Sc2ZrAl6 [P6/mmm], (10-10) surface, 19.9 Å film | SG4 (remark: doubtful: it includes the strain energy of another functional's geometry) | surface formation energy 1.47 J/m2
tetragonal NdRu2Ge2 [#139], (100) facet, 6.3 Å film | r²SCAN+rVV10 (remark: doubtful: it includes the strain energy of another functional's geometry) | surface formation energy 2.22 J/m2
trigonal platinum monoboride (PtB) [#164], (10-10) facet, 15.9 Å film | HSE (remark: doubtful: it includes the strain energy of another functional's geometry) | surface formation energy 1.71 J/m2
trigonal Ru5Co3 [#156], (11-20) facet, 5.3 Å film | PET-OMat-S (machine-learned potential) | surface formation energy 2.87 J/m2
monoclinic Ca4IrPt [#15], (001) facet, 7.8 Å film | GGA-PBEsol | surface formation energy 0.92 J/m2
tetragonal Mg3IrAu2 [#123], (110) facet, 13.4 Å film | GGA-PBEsol | surface formation energy 1.33 J/m2
TiAuAl [F-43m], (110) surface, 12.8 Å film | DFT-LDA (remark: doubtful: it includes the strain energy of another functional's geometry) | surface formation energy 2.18 J/m2
hexagonal LaNiSb [#194], (11-20) facet, 10.9 Å film | r²SCAN | surface formation energy 1.16 J/m2
orthorhombic silver antimony disulfide (AgSbS2) [#62], (100) facet, 12.4 Å film | HSE | surface formation energy 0.33 J/m2
orthorhombic barium vanadium trisulfide, (110) facet, 5.7 Å film | HISS (remark: doubtful: it includes the strain energy of another functional's geometry) | surface formation energy 0.30 J/m2
tetragonal MgAgCu2 [#119], (100) facet, 9.6 Å film | HSE (remark: doubtful: it includes the strain energy of another functional's geometry) | surface formation energy 1.11 J/m2
TiNi5 [Cmmm], (010) surface, 5.3 Å film | DFT-LDA (remark: doubtful: it includes the strain energy of another functional's geometry) | surface formation energy 3.02 J/m2